Computed values

1. stannite Cu2HgGeS4, Pt-on-Cu substitution (PtCu), Pt doping level: 25%: DFT (r2SCAN) a-axis lattice constant 5.509 Å, lattice parameter c 10.67 Å, mean dopant–neighbour distance over the 4 closest atoms 2.359 Å, relative change in volume per atom 1.743 %